Computed values

compound & symmetry & system & functional & remark & formation energy [eV/atom] & lab value \\
\hline
Hf2InN & No. 194 & - & r2SCAN meta-GGA & - & -1.14 & - \\
BaAgPSb (50% Sb) & No. 194 & disordered solid solution & r2SCAN+rVV10 & - & -0.89 & - \\
Ba2V0.5As1.5O7 & No. 2 & disordered solid solution & r2SCAN meta-GGA & - & -2.47 & - \\
Ta0.5Sc0.5B2 & No. 191 & disordered solid solution & r2SCAN meta-GGA & - & -0.94 & - \\
BN0.969As0.031 & No. 216 & disordered solid solution & r2SCAN meta-GGA & - & -1.17 & - \\
Ag2CdSnS4 & I-42m & - & r2SCAN+rVV10 & - & -0.43 & Ag2CdSnS4 (phase not stated): formation enthalpy -383.3 kJ/mol (298 K) \\
Zn0.622Pb0.378S & No. 216 & disordered solid solution & r2SCAN meta-GGA & The cell didn't keep the structure that is given, since its atoms moved up to 1.4 Å from their sites and it was strained by 6%, so its values are those of a distorted form & -0.72 & - \\
GdI2Br & C2/m & - & r2SCAN+rVV10 & - & -1.75 & - \\